Computed values

According to hybrid DFT (HSE06), Ga3Al2N4Sb [R3m] has a formation energy of -0.70 eV/atom.
According to DFT (r2SCAN), InAlPAs [R3m] (+1% biaxial strain in the (0001) plane) has a volume of 24.6 Å³/atom.
According to DFT-PBEsol, zinc mercury telluride (ZnHg3Te4) [R3m] has a formation energy of -0.19 eV/atom.
At the LAK level, sodium lead zinc fluoride (Na2PbZnF6) [Fm-3m] shows an electron effective mass of 0.88 m_e.